DFT results

half-Heusler ThNiSn; HSE06 with spin-orbit coupling; HSE06+SOC band gap indirectness (E$_{dir}$ − E$_{g}$): 0.08 eV
Ag$_{2}$PbAl$_{2}$Sn$_{3}$S$_{8}$ (space group P2$_{1}$); HSE06 with spin-orbit coupling; HSE06+SOC band gap indirectness (E$_{dir}$ − E$_{g}$): 0.13 eV